First-principles data

* Cs2CoF6 (Fm-3m, cubic), Ni at the Co position (Ni(Co)), substitution level 1/4: DFT-r2SCAN DOS within ~0.4 eV of E_F 0.086 states/eV per atom, spin polarisation near the Fermi level -23.68 %, total spin moment per cell 15 μ_B, largest single-site spin moment (m_max) 3.451 μ_B
* ScTaN2(11-20) slab (P63/mmc, hexagonal), slab thickness = 6.1 Å: DFT-PBEsol (remark: doubtful: the gap is so narrow that the bands may be crossed or inverted) computed E_g (direct) 0.041 eV
* LaAl (Cmcm, orthorhombic): PET-OMAD-S (machine-learned potential) enthalpy of formation -0.42 eV atom⁻¹
* Ta3NbPt8 (Immm, orthorhombic): DFT-PBEsol DOS within ~0.4 eV of E_F 0.420 states/eV per atom, highest phonon frequency at q = 0 for the cell used in the calculation 195.9 1/cm